{"compound": "α-quartz SiO2", "space_group": "P3221", "system": "interstitial N, charge 0, C1 symmetry, local vibrational mode: the only one, mainly a stretch of O-N", "method": "HSE06 at r²SCAN's lattice", "remark": "its lab check passed, but had no case like this; may lie within the host's longitudinal optical band", "ω_harm [cm⁻¹]": 1361}
{"compound": "Si", "system": "nitrogen–nitrogen complex (N_i–N_i), charge 0, C2h symmetry, local vibrational mode: the 3rd highest of 8, shared by the defect's N and N", "method": "DFT (r2SCAN)", "ω_harm [cm⁻¹]": 774, "harmonic vibrational frequency (64-site supercell, single k-point) [cm⁻¹]": 775, "vibrational frequency in the harmonic approximation with both defect N atoms labeled as ¹⁵N rather than ¹⁴N [cm⁻¹]": 757}
{"compound": "β-Si3N4(0001) with 6.0 NH2/nm² and 6.0 NH/nm²", "system": "band of the Hf-N stretch of N bonded to two C and Hf (mixed with the torsion of CH3 bonded to N; one mode per cell) at the reacting site after the step N-H* + HfCp(NMe2)3 → N-Hf(C5H5)(NMe2)2* + HNMe2, 1.5 nm² per periodic cell", "method": "DFT-PBEsol", "remark": "such values missed their lab check in r2SCAN+rVV10; the product may have lower forms; less sure, as it couples to atoms that were held", "harmonic vibrational wavenumber ν̃ [cm⁻¹]": 296}
{"compound": "AlN(10-10) with 1 ML NH2 atop surface Al and 1 ML H atop surface N (one per site)", "system": "band of the symmetric N-C stretch of CH3 bonded to N (mixed with the rock of CH3 bonded to N; 3 modes per cell) at the reacting site after the step N-H* + Hf(NMe2)4 → N-Hf(NMe2)3* + HNMe2, 0.9 nm² per periodic cell", "method": "r²SCAN+rVV10", "remark": "noisy force constants; the product may have lower forms", "harmonic freq. (intensity-weighted avg.) [cm⁻¹]": 968, "harmonic vibrational frequency upon H-to-D isotopic substitution [cm⁻¹]": 833}
{"compound": "hydroxylated α-Al2O3(0001) (15.3 bridging OH/nm²)", "system": "band of the antisymmetric deformation of CH3 bonded to Si (6 modes per cell) at the reacting site after the step O-H* + SiMe3(NMe2) → O-SiMe3* + HNMe2, 1.4 nm² per periodic cell", "method": "rev-vdW-DF2", "remark": "such values missed their lab check in r2SCAN+rVV10; the product may have lower forms", "harmonic freq. (intensity-weighted avg.) [cm⁻¹]": 1433}
{"compound": "H–Ge(100)(2×1) with one Ge–H bond per dimer atom", "system": "gain peak (mostly the Ge-H stretch of GeH bonded to three Ge) in the infrared difference spectrum (after less before, reacting groups only, field normal to the surface, 20 cm-1 line width) of the step Ge-H* + MoO2Cl2 → Ge-MoO2Cl* + HCl, 1.3 nm² per periodic cell", "method": "r²SCAN+rVV10", "remark": "the product may have lower forms", "harmonic vibrational wavenumber ν̃ [cm⁻¹]": 2089}
{"compound": "(-111) facet of monoclinic HfO2 hydroxylated to 2.3 terminal and 2.3 bridging OH sites per nm²", "system": "band of the O-H stretch of hydrogen-bonded OH bonded to two Hf (one mode per cell) at the reacting site before the step O-H* + SiMe3Cl → O-SiMe3* + HCl, 1.3 nm² per periodic cell", "method": "r²SCAN+rVV10", "remark": "such values missed their lab check in r2SCAN+rVV10", "harmonic vibrational wavenumber ν̃ [cm⁻¹]": 3112, "harmonic vibrational frequency upon H-to-D isotopic substitution [cm⁻¹]": 2270}
{"compound": "H-covered 4H-SiC(000-1) with bilayer steps", "system": "band of the bend of SiH bonded to three C (4 modes per cell) at the reacting site before the step H* + H* → H2(g) (at two neighbouring atoms of a step's edge (Si-H and Si-H); with very narrow terraces), 2.6 nm² cell", "method": "rev-vdW-DF2", "remark": "less sure, as it couples to atoms that were held", "harmonic freq. (intensity-weighted avg.) [cm⁻¹]": 778}